| Formula | Case | Method | Remark | Binding energy to a neighbouring Pd vacancy (positive if they attract) [eV] |
|---|---|---|---|---|
| substitutional Mo on the Pd site in amorphous Pd80Si20 | mean over sites | PBEsol on r²SCAN geometries | not checked against measurements; a learned potential made the glass; only 1 site gave a value; sites were chosen for an easy hop of the host's atom | -0.20 |
| substitutional Hg on the Pd site in amorphous Pd78Cu6Si16 | mean over sites | PBEsol on r²SCAN geometries | not checked against measurements; a learned potential made the glass; sites were chosen for an easy hop of the host's atom | 0.21 |
| substitutional Au on the Pd site in amorphous Pd78Cu6Si16 | mean over sites | DFT (r2SCAN) | not checked against measurements; a learned potential made the glass; sites were chosen for an easy hop of the host's atom | 0.09 |
| substitutional Pt on the Pd site in amorphous Pd78Cu6Si16 | mean over sites | RPBE on r²SCAN geometries | not checked against measurements; a learned potential made the glass; sites were chosen for an easy hop of the host's atom | 0.01 |
| Cu on Pd's site in amorphous Pd80Si20 | mean over sites | DFT (r2SCAN) | not checked against measurements; a learned potential made the glass; some hops differ from the host atom's; sites were chosen for an easy hop of the host's atom | -0.08 |